{"formula": "Hg4BF5", "sg": "Cm, #8", "xc": "optB86b-vdW", "volume [Å³/atom]": 20.2}
{"formula": "BaHoMn2O6", "sg": "P4/mmm", "xc": "r2SCAN", "volume [Å³/atom]": 11.4}
{"formula": "MgAgLiS2", "sg": "P3m1, #156", "xc": "r2SCAN", "volume [Å³/atom]": 17.5}
{"formula": "ThTe", "sg": "Pm-3m, #221", "xc": "PBEsol", "phonon-limited resistivity at 300 K along the best direction, with spin-orbit coupling [μΩ cm]": 8.41, "ratio of the highest to the lowest resistivity by direction, with spin-orbit coupling": 1, "phonon-limited resistivity at 77 K by Ziman's formula, with spin-orbit coupling [μΩ cm]": 1.61, "rise of the phonon-limited resistivity with temperature at 300 K, with spin-orbit coupling [% per K]": 0.348, "Drude lifetime of the electrons at 300 K, with spin-orbit coupling [fs]": 36.2, "plasma energy in PBEsol, with spin-orbit coupling [eV]": 4.01}
{"formula": "Ga2Li", "sg": "Pmma, #51", "xc": "r2SCAN", "formation energy [eV/atom]": -0.26}
{"formula": "Nb7Sr4Na5O24", "sg": "R3, #146", "xc": "r2SCAN", "net magnetic moment [μB/atom]": 0.00}
{"formula": "SnCuYb", "sg": "P63mc, #186", "xc": "r2SCAN", "formation energy [eV/atom]": -0.53}
{"formula": "HfSe2S", "sg": "P21/m, #11", "xc": "r2SCAN+D4", "density-of-states mass of the electrons [mₑ]": 1.67, "electrons' least distance to the next band, among the states near their edge [eV]": 0.11, "electron mass in the lightest direction [mₑ]": 0.11, "electron mass in the heaviest direction [mₑ]": 7.69, "electrons' distance to the next band at their edge [eV]": 0.24, "density-of-states mass of the holes [mₑ]": 2.86}
{"formula": "Zr3C2", "sg": "P-3m1, #164", "xc": "r2SCAN", "net magnetic moment [μB/atom]": 0.00}
{"formula": "Ag2Cs2Cl", "sg": "P4/mmm, #123", "xc": "r2SCAN+rVV10", "volume [Å³/atom]": 32.2}
{"formula": "Al4Pt4Mg", "sg": "I4/mmm, #139", "case": "wavelength: 633, thickness: 10", "xc": "PBE", "least plasma energy over polarisations [eV]": 2.00, "reflectance at 633 nm [%]": 63, "plasmonic quality −ε1/ε2 at 633 nm": 0.43, "lightness L*": 83, "redness a*": -2, "yellowness b*": 5}
{"formula": "InSiHS", "sg": "P-3m1, #164", "xc": "r2SCAN", "electronic permittivity by r2SCAN": 5.87}
{"formula": "SiB3N3H4", "sg": "P21/c, #14", "xc": "HSE06", "calculated band gap [eV]": 5.56}
{"formula": "Li3BrF2", "sg": "I4/mmm, #139", "xc": "r2SCAN", "quadrupole resonance frequency of ⁷Li [MHz]": 0.081, "quadrupole coupling of ⁷Li [MHz]": 0.162}
{"formula": "SrCd", "sg": "Pm-3m", "xc": "r2SCAN", "width of the hyperbolic range of photon energy [eV]": 0.00, "chroma C*": 2, "lightness L*": 82, "redness a*": -2, "yellowness b*": 1, "least plasma energy over polarisations [eV]": 5.19}
{"formula": "In3OBr", "sg": "R3m, #160", "xc": "r2SCAN", "density [g/cm³]": 5.13, "energy above competing phases [meV/atom]": 301, "cohesive energy [eV/atom]": 2.90}
{"formula": "Cs2ZnNi3S4", "sg": "C222", "xc": "PBEsol", "remark": "the magnetic order is undecided", "net magnetic moment [μB/atom]": 0.00}
{"formula": "TaSe2Cl2", "sg": "C2/m, #12", "xc": "r2SCAN+rVV10", "density-of-states mass of the electrons [mₑ]": 3.18, "electron mass in the lightest direction [mₑ]": 0.19, "electron mass in the heaviest direction [mₑ]": 13.3, "electrons' distance to the next band at their edge [eV]": 1.67, "density-of-states mass of the holes [mₑ]": 2.59, "hole mass in the lightest direction [mₑ]": 0.67}
{"formula": "Sc2ZrO5", "sg": "Cmcm", "xc": "r2SCAN", "net magnetic moment [μB/atom]": 0.00}
{"formula": "CuCa2LiP2", "sg": "Pnma, #62", "xc": "r2SCAN", "net magnetic moment [μB/atom]": 0.00}
{"formula": "Sn2Ag2SrTe4", "sg": "R-3m, #166", "xc": "r2SCAN+rVV10", "remark": "without LO-TO splitting", "highest zone-center phonon frequency [cm-1]": 149}
{"formula": "TaLi3Se4", "sg": "P-43m, #215", "xc": "r2SCAN+rVV10 with independent particles and HSE06's gap, at 589 nm", "birefringence at 589 nm, if that lies below the direct gap": 0.000, "refractive index at 589 nm, if that lies below the direct gap": 2.14}
{"formula": "α-CrO2H", "sg": "R3m, #160", "xc": "r2SCAN+rVV10", "mean electron effective mass [m_e]": 2.33}
{"formula": "SnTlSr", "sg": "P63mc, #186", "xc": "r2SCAN", "net magnetic moment [μB/atom]": 0.00}